First-principles data

PBEsol predicts that ZrNi$_{2}$Ag$_{3}$ (space group P6/mmm) has a density of states within about 0.2 eV of the Fermi level of 0.658 states/eV per atom, a shear modulus (Hill average) of 52.76 GPa, a Young's modulus (Hill average) of 141.1 GPa, an elastic constant C11 of 231.8 GPa, an elastic constant C12 of 127.0 GPa and an elastic constant C13 of 89.01 GPa.

HSE06 gives HfAsN (space group P4/nmm) a density of states within about 0.2 eV of the Fermi level of 0.059 states/eV per atom.

WC gives PtGeTe (space group Pmn2$_{1}$) a density of states within about 0.2 eV of the Fermi level of 0.172 states/eV per atom.

PBEsol gives Al$_{4}$N$_{3}$Sb (space group P3m1) (3 GPa) a density of states within about 0.2 eV of the Fermi level of 0.158 states/eV per atom.

LDA predicts that GdIr$_{3}$Pt$_{2}$ (space group P6/mmm) has a density of states within about 0.2 eV of the Fermi level of 0.823 states/eV per atom, a spin polarisation near the Fermi level of -0.61 % and a largest spin moment on one atom of 6.894 μB.

vdW-DF-cx gives AuMgCu2 (space group P4/mmm) (on the lattice of AuAgCu2) a density of states within about 0.2 eV of the Fermi level of 0.319 states/eV per atom and a mean Fermi velocity of 9.456 10⁵ m/s.

HSE06 gives Mg2Y2LuIn (space group P-3m1) (+1.5% biaxial strain in the (0001) plane, other dimensions held) a density of states within about 0.2 eV of the Fermi level of 0.573 states/eV per atom, an energy relative to the unstrained cell of 5.185 meV/atom and a mean in-plane stress, positive in tension of 2.000 GPa.

BLYP predicts that NbMo3 (space group Immm) (at 8 GPa) has a density of states within about 0.2 eV of the Fermi level of 0.551 states/eV per atom and a mean Fermi velocity of 7.243 10⁵ m/s.

LDA gives VRuIrGa (space group F$\bar{4}$3m) a density of states within about 0.2 eV of the Fermi level of 1.124 states/eV per atom, a mean Fermi velocity of 1.704 10⁵ m/s, a spin polarisation near the Fermi level of 58.61 % and a largest spin moment on one atom of 0.691 μB.

r2SCAN gives Hf$_{3}$SSe$_{3}$Te$_{2}$ (space group P3m1) a density of states within about 0.2 eV of the Fermi level of 0.157 states/eV per atom.

HSE06 gives Sr$_{2}$CuAl (space group R3m) (with the lattice vectors of Sr$_{2}$PtAl) a density of states within about 0.2 eV of the Fermi level of 0.786 states/eV per atom and a mean Fermi velocity of 3.868 10⁵ m/s.

r2SCAN+D3(BJ) predicts that BaRh$_{2}$In (space group R$\bar{3}$m) has a density of states within about 0.2 eV of the Fermi level of 0.701 states/eV per atom and a mean Fermi velocity of 3.852 10⁵ m/s.

HSE06 predicts that MgCu$_{2}$Zn$_{2}$O$_{5}$ (space group R3m) has a density of states within about 0.2 eV of the Fermi level of 0.270 states/eV per atom.

r2SCAN+D3(BJ)-ATM gives La2Pd2PBiO2 (space group P4mm) a density of states within about 0.2 eV of the Fermi level of 0.463 states/eV per atom.

r2SCAN predicts that MoFe$_{3}$Si$_{2}$ (space group P4/mmm) (-0.8% uniaxial strain parallel to [001]) has a density of states within about 0.2 eV of the Fermi level of 0.425 states/eV per atom, an energy relative to the unstrained cell of 0.771 meV/atom and a uniaxial stress, positive in tension of -2.923 GPa.

r2SCAN predicts that TiRh2Li (space group P4/mmm) (on the lattice of TiRh2Zn) has a density of states within about 0.2 eV of the Fermi level of 0.423 states/eV per atom, a mean Fermi velocity of 5.690 10⁵ m/s, a Drude plasma energy (mean over directions) of 5.479 eV, a Drude plasma energy (in the basal plane) of 5.434 eV, a Drude plasma energy (along c) of 5.566 eV and a resistivity times mean free path, ρλ (mean over directions) of 10.73 10⁻¹⁶ Ω m².